First-principles data

antipolar orthorhombic (Pbca) Hf0.5Zr0.5O2 with Si on 6.25% of the cation sites, clamped to the polar phase's (111) plane at -1% biaxial strain, in its own lowest orientation, one quasi-random Hf15Zr15Si2O64 cell by r2SCAN+rVV10 => effective coordination number of O 3.2, mean bond length of O 2.090 Å
P21/c monoclinic phase of ZrO2 with Ga dopants on 3.12% of cation sites and Nb co-dopants on 3.12%, cell and ions relaxed to zero stress, single Zr30GaNbO64 SQS cell by r2SCAN+rVV10 => effective coordination number of O 3.4, mean bond length of O 2.133 Å